DFT results

Crystal & Symmetry & Method & Colour CIELAB (L*) & Colour CIELAB (a*) & Colour CIELAB (b*) & Colour CIELAB (C*) \\
\hline
tetragonal Au$_{3}$Cu$_{4}$Pt & No. 139 & r2SCAN & 84 & 0.00 & 8 & 8 \\
monoclinic In$_{2}$NiSr$_{2}$ & No. 12 & r2SCAN & 79 & 0.00 & 5 & 5 \\